{"compound": "tetragonal La2AlGaO6", "space_group": "P4/mmm, #123", "system": "(1,1) superlattice", "method": "PBEsol", "isotropic shear modulus μ (Hill approximation) [GPa]": 123.1, "VRH-averaged elastic modulus E [GPa]": 306.9}
{"compound": "orthorhombic TiSnO4", "space_group": "Cmmm, #65", "system": "(1,1) superlattice", "method": "LDA", "isotropic shear modulus μ (Hill approximation) [GPa]": 103.3, "VRH-averaged elastic modulus E [GPa]": 268.3, "ν_VRH": 0.298, "longitudinal sound speed in the polycrystalline material [km s⁻¹]": 7.835, "vt (polycrystal) [km s⁻¹]": 4.204, "θD^el [K]": 630.1}
{"compound": "tetragonal AgCuIn2Se2S2", "space_group": "P-4, #81", "system": "(2,2) superlattice", "method": "PET-OMat-S (machine-learned potential)", "isotropic shear modulus μ (Hill approximation) [GPa]": 18.25, "VRH-averaged elastic modulus E [GPa]": 49.13, "ν_VRH": 0.346, "longitudinal sound speed in the polycrystalline material [km s⁻¹]": 3.883, "vt (polycrystal) [km s⁻¹]": 1.885, "θD^el [K]": 215.2}
{"compound": "orthorhombic Zn2GeSe2S2", "space_group": "Fmm2, #42", "system": "(1,1) superlattice", "method": "PET-MAD-S 1.6+D3(BJ) (machine-learned potential)", "isotropic shear modulus μ (Hill approximation) [GPa]": 26.27, "VRH-averaged elastic modulus E [GPa]": 66.23, "largest normal-mode wavenumber at the simulation cell's Brillouin-zone center [cm⁻¹]": 364.6, "ν_VRH": 0.261, "longitudinal sound speed in the polycrystalline material [km s⁻¹]": 4.240, "vt (polycrystal) [km s⁻¹]": 2.412}
{"compound": "orthorhombic RhNiCu", "space_group": "Imm2, #44", "method": "PET-OMat-S (machine-learned potential)", "isotropic shear modulus μ (Hill approximation) [GPa]": 69.20, "VRH-averaged elastic modulus E [GPa]": 184.8, "largest normal-mode wavenumber at the simulation cell's Brillouin-zone center [cm⁻¹]": 234.4, "ν_VRH": 0.335, "longitudinal sound speed in the polycrystalline material [km s⁻¹]": 5.268, "vt (polycrystal) [km s⁻¹]": 2.623}
{"compound": "orthorhombic HfFeNi", "space_group": "Imma, #74", "system": "(1,1) superlattice", "method": "MACE-MPA-0 (machine-learned potential)", "isotropic shear modulus μ (Hill approximation) [GPa]": 69.70, "VRH-averaged elastic modulus E [GPa]": 183.2, "largest normal-mode wavenumber at the simulation cell's Brillouin-zone center [cm⁻¹]": 322.9, "ν_VRH": 0.314, "longitudinal sound speed in the polycrystalline material [km s⁻¹]": 4.724, "vt (polycrystal) [km s⁻¹]": 2.460}
{"compound": "tetragonal In4Al2PNSb4", "space_group": "P-4m2, #115", "system": "(1,1) superlattice", "method": "PET-MAD-S 1.6 (machine-learned potential)", "isotropic shear modulus μ (Hill approximation) [GPa]": 25.69, "VRH-averaged elastic modulus E [GPa]": 67.08, "ν_VRH": 0.306, "Vickers hardness HV from an empirical formula [GPa]": 3.879, "longitudinal sound speed in the polycrystalline material [km s⁻¹]": 4.185, "vt (polycrystal) [km s⁻¹]": 2.215}
{"compound": "monoclinic MnFeCoNi2", "space_group": "Pc, #7", "system": "(2,2) superlattice", "method": "MACE-MPA-0 (machine-learned potential)", "isotropic shear modulus μ (Hill approximation) [GPa]": 85.62, "VRH-averaged elastic modulus E [GPa]": 216.8, "ν_VRH": 0.266, "longitudinal sound speed in the polycrystalline material [km s⁻¹]": 5.666, "vt (polycrystal) [km s⁻¹]": 3.199, "θD^el [K]": 470.7}
{"compound": "Mg2SnSiO6", "space_group": "R3", "method": "rigid-ion Morse (force field)", "isotropic shear modulus μ (Hill approximation) [GPa]": 94.21, "VRH-averaged elastic modulus E [GPa]": 245.7, "stiffness matrix element C11 [GPa]": 360.0, "stiffness matrix element C12 [GPa]": 141.5, "stiffness matrix element C13 [GPa]": 132.0, "stiffness matrix element C33 [GPa]": 348.2}
{"compound": "orthorhombic ordered Ba0.5Sr0.5Cl2", "space_group": "Pmmn, #59", "system": "(2,2) superlattice", "method": "LDA", "isotropic shear modulus μ (Hill approximation) [GPa]": 14.35, "VRH-averaged elastic modulus E [GPa]": 38.72, "ν_VRH": 0.349, "longitudinal sound speed in the polycrystalline material [km s⁻¹]": 4.160, "vt (polycrystal) [km s⁻¹]": 2.003, "θD^el [K]": 219.8}
{"compound": "trigonal Ta3Ti3BSi2", "space_group": "P31m, #157", "system": "(2,2) superlattice", "method": "PET-OMAD-S (machine-learned potential)", "isotropic shear modulus μ (Hill approximation) [GPa]": 106.0, "VRH-averaged elastic modulus E [GPa]": 264.3, "ν_VRH": 0.247, "longitudinal sound speed in the polycrystalline material [km s⁻¹]": 5.772, "vt (polycrystal) [km s⁻¹]": 3.345, "θD^el [K]": 451.4}
{"compound": "orthorhombic Fe2MnCoPd2Ni2", "space_group": "Pmmm, #47", "system": "(1,1) superlattice", "method": "MACE-MPA-0 (machine-learned potential)", "isotropic shear modulus μ (Hill approximation) [GPa]": 79.92, "VRH-averaged elastic modulus E [GPa]": 206.4, "ν_VRH": 0.291, "longitudinal sound speed in the polycrystalline material [km s⁻¹]": 5.490, "vt (polycrystal) [km s⁻¹]": 2.981, "θD^el [K]": 423.0}